First-principles data

- bare monoclinic-phase HfO₂ (001) substrate, surface Hf atom (bonded to 4 O, and to Cl of the adsorbate; 0.9 Å below the adsorbate-free surface's top heavy atom) beside reacted SiMe3Cl (split into C3H9Si (on O) and Cl (on Hf)), adsorption density 0.95 nm⁻²: PBEsol ΔSCF on r²SCAN+rVV10 geometries (remark: its lab check passed, but had no case like this; the surface is metastable, as it has a lower form; other products may be lower; less sure for a transition metal in a compound) Hf 4f7/2 binding energy shift relative to the substrate peak 0.02 eV